{"compound": "RbBeNbO4", "space_group": "Pna21", "method": "G0W0 with the Bethe-Salpeter equation (from r²SCAN)", "calculated Eg^opt (G0W0+BSE) [eV]": 5.77, "lowest zero-momentum exciton energy EX (G0W0/BSE) [eV]": 5.80, "calculated excitonic binding energy entering the optical bandgap [eV]": 1.29}
{"compound": "InNb3O6", "space_group": "Pnma", "method": "r2SCAN", "magnetic moment per atom [μB/atom]": 0.00}
{"compound": "BiZnFe11O19", "space_group": "P63mc", "system": "transition: Curie", "method": "HSE06 fit to orders", "mean-field TC from exchange constants fitted to HSE06 energies of magnetic configurations [K]": 782, "Curie–Weiss temperature ΘCW from a spin-model fit to HSE06 energies of magnetic orders [K]": -675, "HSE06 spin-wave bandwidth from exchange constants fitted to magnetic orderings [meV]": 139, "spin stiffness D (HSE06, fit to magnetic orderings) [meV Å²]": 99}
{"compound": "(110)-oriented Hf2Si surface", "space_group": "I4/mcm", "method": "r2SCAN", "surface formation energy [J/m^2]": 2.66}
{"compound": "BaNi2SiO6", "space_group": "P1", "method": "r²SCAN+U", "maximum local moment m_max [μB]": 1.69, "μ0M [T]": 0.00, "E(lowest non-FM order) − E(FM) [meV per magnetic atom]": -4}
{"compound": "Sb2SiS5", "space_group": "C2", "method": "r²SCAN+rVV10", "calculated density [g/cm3]": 3.15, "ΔE vs. competing phases [meV per atom]": 61, "energy of cohesion [eV/atom]": 3.64}
{"compound": "LaFeGa2Al4", "space_group": "P4/mmm", "method": "PBEsol", "mean atomic volume [Å3/atom]": 17.8}
{"compound": "SrAgGeNbO6", "space_group": "R3", "method": "HSE06", "calculated VBM–CBM gap [eV]": 4.20}
{"compound": "CrCoSi2", "space_group": "P21", "method": "r2SCAN", "magnetic moment per atom [μB/atom]": 0.20}
{"compound": "PdGeO4", "space_group": "I41md", "method": "r2SCAN", "formation enthalpy [eV/atom]": -1.12}
{"compound": "infinite-layer CaCuO2", "experiment": "ordered moment 0.51 μB (for Cu)", "method": "r²SCAN+U", "maximum local moment m_max [μB]": 0.55, "μ0M [T]": 0.00}
{"compound": "Ga2HfTe5", "space_group": "Cmcm", "system": "no spin", "method": "r²SCAN+rVV10", "calculated density [g/cm3]": 5.82, "energy of cohesion [eV/atom]": 3.71, "DOS at EF [per eV per atom]": 0.104}
{"compound": "Nb2CoP", "space_group": "P21/m", "method": "r2SCAN", "maximum local moment m_max [μB]": 0.57, "μ0M [T]": 0.13, "modulus of the electron spin polarization P(EF) [%]": 11, "E(lowest non-FM order) − E(FM) [meV per magnetic atom]": 8}
{"compound": "ZrVSbO7", "space_group": "P42/mmc", "method": "r²SCAN+rVV10", "calculated density [g/cm3]": 4.68, "ΔE vs. competing phases [meV per atom]": 270, "energy of cohesion [eV/atom]": 5.64}
{"compound": "AlSi3N5", "space_group": "P21", "method": "r2SCAN", "mean atomic volume [Å3/atom]": 10.6}
{"compound": "YRuVO6", "space_group": "C2", "method": "r2SCAN", "mean atomic volume [Å3/atom]": 11.8}